1. SiO2(101) surface (α-cristobalite) bearing 4.9 OH/nm² as single silanols, reaction O-HfCl(OH)2* + H2O → O-Hf(OH)3* + HCl (co-reactant's ligand exchange; following O-H* + HfCl4 → O-HfCl3* + HCl and then O-HfCl3* + H2O → O-HfCl2(OH)* + HCl and then O-HfCl2(OH)* + H2O → O-HfCl(OH)2* + HCl; the grafted Hf is bonded to one O and one OH of the surface), cell cross-section 1.63 nm² parallel to the surface: transition-state theory on rev-vdW-DF2//r2SCAN+rVV10 (remark: r2SCAN+rVV10 missed its lab check on barriers; the products lie above the transition state; the saddle may be that of another motion) log10 of the gas-surface reaction rate in s⁻¹ per free site at a reactant gas pressure of 1 Torr and 100 °C 2.1, log10 of the gas-surface reaction rate in s⁻¹ per free site at a reactant gas pressure of 1 Torr and 200 °C 2.2, log10 of the gas-surface reaction rate in s⁻¹ per free site at a reactant gas pressure of 1 Torr and 300 °C 2.3, log10 of the gas-surface reaction rate in s⁻¹ per free site at a reactant gas pressure of 1 Torr and 400 °C 2.4, log10 k_ads→TS (k in s⁻¹) at 100 °C 4.3, log10 k_ads→TS (k in s⁻¹) at 200 °C 6.0
2. (111) surface of silicon with every outermost atom terminated by a single hydrogen atom, etch step (*Si)3SiCl + H2O(g) → (*Si)2SiCl(OH) + *SiH (H2O breaking the Si-Si back bond), computational cell spanning 1.15 nm² in the surface plane: transition-state theory on RPBE//r2SCAN+rVV10 (remark: r2SCAN+rVV10 missed its lab check on barriers) log₁₀[r(1 Torr, 25 °C)/s⁻¹] for reaction from the gas phase (r per free site) -35.8, log₁₀[r(1 Torr, 250 °C)/s⁻¹] for reaction from the gas phase (r per free site) -19.4, log₁₀[r(1 Torr, 600 °C)/s⁻¹] for reaction from the gas phase (r per free site) -10.6